| formula | symmetry | system | functional | remark | maximum atomic displacement in the host lattice [Å] |
|---|---|---|---|---|---|
| Sc3SiSe2 | C2/c | neutral H interstitial, 36-atom cell | r2SCAN meta-GGA | - | 0.129 |
| Hf1 O7 Si2 V1 | C2, no. 5 | neutral O vacancy defect (site 2 of 4), supercell of 33 atoms | HSE06 hybrid DFT | - | 0.238 |
| TiSiO4 | F-43m | neutral H interstitial, 24-atom cell | r2SCAN meta-GGA | - | 0.001 |
| In5GaAs3Sb3 | Cm | neutral Ga interstitial, 36-atom cell | r2SCAN meta-GGA | - | 0.128 |
| Cu3 Ge1 Mg2 | R-3m, no. 166 | neutral interstitial B atom, supercell of 24 atoms | r2SCAN meta-GGA | - | 0.711 |
| Al1 Sr1 | Cmcm, no. 63 | neutral interstitial O atom, supercell of 32 atoms | r2SCAN meta-GGA | - | 0.200 |
| Li3 S1 Se3 Ta1 | R3m, no. 160 | neutral interstitial F atom, supercell of 32 atoms | r2SCAN meta-GGA | - | 1.239 |
| CsCaMnCl6 | C2 | neutral Cl interstitial, 27-atom cell | r2SCAN meta-GGA | - | 1.200 |
| YAu8Al4 | C2/m | neutral C interstitial, 26-atom cell | r2SCAN meta-GGA | - | 0.524 |
| Pt1 Si2 Ti2 | P4/mbm, no. 127 | neutral interstitial B atom, supercell of 30 atoms | r2SCAN meta-GGA | - | 0.197 |
| Ba2Pt3Zn6 | P31m | neutral H interstitial, 33-atom cell | r2SCAN meta-GGA | - | 0.637 |
| S7 Ta1 Te1 W3 | P3m1, no. 156 | neutral interstitial S, supercell of 36 atoms | r2SCAN+D3(BJ) | doubtful: the cells may differ in a second way, such as a distortion that only some of them made, so their differences needn't come from the stated change | 1.683 |